Compound, Symmetry, System, Functional, Remark, Result
ZnTe, F-43m, "interstitial H, charge -1, C2v symmetry, local vibrational mode: the 3rd highest of 4, a bend or wag of H across its bonds to Zn and Zn", DFT (r2SCAN), -, KE(defect H)/KE(mode) 0.99; vibration angle of the defect's H atom from a ⟨110⟩ direction 0 degrees
amorphous Ga-Zn oxide (Ga:Zn = 5:1), -, "O atom (bonded to 1 Ga and 3 Zn; 3.99 Å from the defect) at interstitial H (charge -1; as a hydroxyl; nearest metals Ga at 2.3 Å, Ga at 2.4 Å, Ga at 2.6 Å, Ga at 2.7 Å and Zn at 3.1 Å)", HSE06 on r²SCAN geometries, such values missed their lab check; a learned potential made the glass; metals trap two of the electrons, C_Q (e²qQ/h) of ¹⁷O 2.42 MHz
α-cristobalite SiO2(101) with a single-silanol density of 4.9 nm⁻², -, "band of the Hf-O stretch of OH bonded to Hf (one mode per cell) at the reacting site after the step Hf-O-H* + ZnEt2 → Hf-O-ZnEt* + C2H6 (earlier: HfCl4 binds at O-H and loses Cl as HCl, then H2O replaces the grafted group's Cl with OH, releasing HCl (three times)), simulation cell of 1.6 nm²", rev-vdW-DF2, "not checked against measurements; the product may have lower forms; less sure, as it couples to atoms that were held", "infrared intensity I⊥ (per cell, field perpendicular to the surface plane) 3.8 km/mol"
beta-Ga2O3, "C2/m, no. 12", "Nb incorporated on the Ga sublattice (NbGa), at the Ga site with 6 O neighbors (average distance 2.00 Å), spin moment 0 μB in the +2 charge state and 1 μB in the +1 charge state", HISS, "the host also self-traps holes; such barriers missed their lab check, and real ones can be far lower", "Eb,p (classical, CC diagram, q = +1 before capture) 1.37 eV; hole capture barrier from Marcus theory (initial charge state +1) 1.12 eV"
complex formed between BBr3 and GeH3 prior to the gas-phase abstraction yielding BBr2 and GeH3Br, -, total electron spin 1/2, ωB97M-V//ωB97X-D3(BJ), not checked against measurements, "H(298 K) − ΣH(free reactants, 298 K) -29.9 kJ mol⁻¹"
amorphous InGaZnO_x (In/Ga/Zn molar ratio 5/1/6), -, "H atom (neighbours Zn at 1.68 Å (which has 3 O), In at 1.87 Å (4 O), Zn at 2.23 Å (4 O); nearest O at 2.57 and 2.62 Å) at interstitial H (charge -1; as H on metal; nearest metals Zn at 1.7 Å, In at 1.9 Å, Zn at 2.2 Å, Zn at 3.3 Å and In at 3.5 Å)", HSE06 on r²SCAN geometries, "such values missed their lab check, which had only other elements; a learned potential made the glass; usually not the lowest form at this charge", ²H quadrupole coupling constant C_Q 0.064 MHz; η (EFG) 0.36
1L-GaSe on polar 1L-CuBiP2Se6, -, "√3×√3 on 1×1 coincidence cells with 30° rotation, polar layer strained, dipole flipped from away from GaSe to toward it", HSE06-D3(BJ) on r²SCAN+rVV10 geometries, not checked against measurements, "change in the vacuum-to-vacuum electrostatic potential difference, Δ(φ_above − φ_below) 0.562 V"
an O vacancy in amorphous In-Ga-Mg oxide (In:Ga:Mg = 1:1:1), -, "24 sampled sites that can trap electrons, Fermi level at the conduction band minimum", HISS, a learned potential made the glass; not checked against measurements, "sites stable in the 0 charge state, as a share of all sites 96 %; sites stable in the +2 charge state, as a share of all sites 4 %"